DFT results

compound	symmetry	case	theory	remark	isotropic hyperfine coupling constant of ¹⁷⁷Hf [MHz]	b(¹⁷⁷Hf) in A∥ = a + 2b [MHz]
monoclinic HfO2	P21/c	interstitial Co, charge +1, spin 1, about Ci symmetry, nucleus: Hf with 7 O at 2.08 to 2.26 Å and 1 Co at 2.48 Å, 2.48 Å from the atom with the most spin, mean of 2 alike	DD-PBE0 on HSE06 geometries	hardly checked against measurements for such a metal; the isotropic part lacks core polarization	-6.10	-0.48